First-principles data

* hydroxyl-terminated monoclinic HfO2(001) with 7.6 bridging OH/nm², loaded with 7.6 HCl/nm², 1.05 nm² cell: r2SCAN+rVV10 (remark: from a provisional projection) ICOHP(Cl-Hf), mean for added Cl bonded to 1 Hf -3.65 eV, avg. Cl-Hf bond order from ICOBI, added Cl on 1 Hf 0.57